First-principles data

* KAu3Te2 in P-3m1: r2SCAN+rVV10 heat of formation -0.32 eV/atom
* Ti2FeCoAs2 in Immm, double counting: fixed, kelvin: 600: PBEsol+DMFT at 600 K with a fixed double counting, paramagnetic energy gap from paramagnetic DMFT 0.0 eV, largest persistent on-site moment along one axis in the paramagnetic DMFT solution 1.8 μB, largest equal-time local moment along one axis in DMFT 2.26 μB
* CuScS2 in P3m1: r2SCAN meta-GGA average volume per atom 18.3 A^3/atom
* Rb2GeBr4 in I4/mmm: HSE06 hybrid DFT computed band gap 1.68 eV
* Tl2Ag2SnTe4 in P2/c: r2SCAN+rVV10 shear modulus μ 8.5 GPa, modulus of elasticity in tension 23.1 GPa
* germanium (Ge) in F-43m: r2SCAN meta-GGA heat of formation 0.17 eV/atom
* GaOI in Pca2_1: HSE06 hybrid DFT computed band gap 1.89 eV
* LiLaMn2O6 in Pmc2_1: r2SCAN meta-GGA volumetric mass density 5.59 g/cm3, decomposition energy (negative if stable) 89 meV/atom, cohesive energy 5.38 eV/atom
* Hf3As in C2/c: r2SCAN meta-GGA heat of formation -0.72 eV/atom
* Ge(OH)2 in P-3m1: r2SCAN+rVV10 heat of formation -0.80 eV/atom
* scheelite-type hafnium germanate: HSE06 hybrid DFT computed minimum direct band gap 6.40 eV, volumetric mass density 8.46 g/cm3, decomposition energy (negative if stable) -17 meV/atom
* Ba2YVO6 in Cmc2_1: r2SCAN meta-GGA heat of formation -3.19 eV/atom
* LaFeTeO6 in P312: r2SCAN+U volumetric mass density 5.67 g/cm3, decomposition energy (negative if stable) -24 meV/atom
* AlBO3 in P6322: r2SCAN meta-GGA shear modulus μ 142.7 GPa, modulus of elasticity in tension 351 GPa
* TlAu3Se2 in C2/m: a learned potential, on a structure that the potential relaxed and DFT didn't equilibrium volume V0 from ML force field relaxation only (no DFT relaxation) 25.57 A^3/atom, ΔEf with both energy and relaxation from an ML potential instead of DFT -0.029 eV/atom, MLP-predicted formation energy with respect to competing phases for a structure relaxed by the MLP only, without DFT 88 meV/atom
* arsenic (As) in Im-3m: DFT (PBE) computed band gap 0.00 eV [experiment: As (grey amorphous): band gap 1.2 eV (300 K)]